Computed values

- AlIn5Sb6 (Pm, no. 6), Li_i× center, vs. pure elements, 24 atoms/cell: MACE-MPA-0 (machine-learned potential) formation energy -0.22 eV
- W3MoS2O6 (Cm): r2SCAN meta-GGA (remark: doubtful: it includes the strain energy of another functional's geometry) energy of mixing from W3MoS8 and W3MoO8 in the Imm2 structure 46.59 meV/atom
- TiVMnCo (P4mm), (110) surface, 6.2 Å film: DFT (PBEsol) (remark: doubtful) calculated band gap 0.00 eV
- AlSc3N4 (P-43m, no. 215), Ar_i× center, vs. pure elements, 32 atoms/cell: revTPSS (remark: doubtful: it includes the strain energy of another functional's geometry) formation energy 5.41 eV